Crystal & Symmetry & Case & Functional & Remark & Result \\
\hline
NiPtGeSi & P2₁/m & uniaxial strain ∥ [010]: +3% & revTPSS & - & calculated band gap 0.00 eV \\
FeSe & P4/nmm & uniaxial strain ∥ [110]: +3% & r2SCAN meta-GGA & doubtful & density of states within about 0.2 eV of the Fermi level 0.680 states/eV per atom; mean Fermi velocity 2.562 10⁵ m/s \\